Calculated properties

## luzonite Ga$_{0.75}$Al$_{0.25}$As in P-43m, no. 215, $\mathrm{Ru_{Al}}$, an ordered alloy
r2SCAN meta-GGA results
remark: this charge state isn't settled
Bader charge of the Ru atom (defect charge -1): 0.09 e